ZrN (Fm-3m, no. 225), in uniaxial strain normal to (110), lateral lattice held
functional: DFT (r2SCAN)
remark: not checked against measurements; in r2SCAN an instability sets in before the peak
ideal strength in uniaxial strain (first peak of the true stress): 48.4 GPa
engineering tensile strain at the peak stress: 27 %
ratio of the ideal strength to the longitudinal modulus: 0.106

GeTe (R3m, no. 160), polar rhombohedral structure, in uniaxial strain normal to (11-20), lateral lattice held
functional: DFT (r2SCAN)
remark: not checked against measurements; in r2SCAN an instability sets in before the peak
ideal strength in uniaxial strain (first peak of the true stress): 9.06 GPa
engineering tensile strain at the peak stress: 24 %
ratio of the ideal strength to the longitudinal modulus: 0.098